Task: estimate the DFT-LDA result for LiAgH2O2 [Pma2, no. 28] (at p = 6 GPa).
Answer: directionally averaged hole effective mass (harmonic mean) 1.203 m_0

Task: estimate the RPBE result for InAl3O6 [Cm].
Answer: directionally averaged hole effective mass (harmonic mean) 5.629 m_0

Task: estimate the GGA-PBEsol result for SnGe2N4 [R3m, no. 160] (sheared by +2.4% between the [1-100] and [11-20] axes) (remark: doubtful).
Answer: directionally averaged hole effective mass (harmonic mean) 1.114 m_0

Task: estimate the GGA-PBE result for WMoO6 [Fm-3m, no. 225] (remark: doubtful: the gap is so narrow that the bands may be inverted).
Answer: directionally averaged hole effective mass (harmonic mean) 1.725 m_0

Q: What does GGA-PBEsol give for cubic strontium titanium trioxide (uniaxial strain ε = -2.4% along [110]) (remark: doubtful)?
A: The directionally averaged hole effective mass (harmonic mean) is 1.127 m_0.

Task: estimate the rVV10 result for Sn4S2TeSe [Pm, no. 6].
Answer: directionally averaged hole effective mass (harmonic mean) 0.625 m_0, VRH shear modulus G 14.87 GPa, modulus of elasticity (Hill average) 38.00 GPa and isotropic Poisson ratio (VRH) 0.278

Q: What does GGA-PBEsol give for In2GaAlO6 [P-6m2, no. 187] (-2.25% (0001) biaxial strain) (remark: doubtful)?
A: The directionally averaged hole effective mass (harmonic mean) is 2.134 m_0.

Task: estimate the DFT-LDA result for GaScO3 [R3c] (remark: doubtful).
Answer: directionally averaged hole effective mass (harmonic mean) 1.958 m_0

Task: estimate the rev-vdW-DF2 result for MgGeO2 [P4mm, no. 99] (remark: doubtful).
Answer: directionally averaged hole effective mass (harmonic mean) 1.571 m_0

Task: estimate the GGA-PBEsol result for GeSnO4 [P63mc, no. 186] (remark: doubtful).
Answer: directionally averaged hole effective mass (harmonic mean) 2.868 m_0

Q: What does GGA-PBE give for Mg2Cd2SSeTe2 [Pmm2, no. 25] (-0.5% (001) biaxial strain) (remark: doubtful)?
A: The directionally averaged hole effective mass (harmonic mean) is 0.314 m_0.

Q: What does GGA-PBEsol give for Na6AsPO8 [P23] (at 2.5 GPa) (remark: doubtful)?
A: The directionally averaged hole effective mass (harmonic mean) is 4.375 m_0.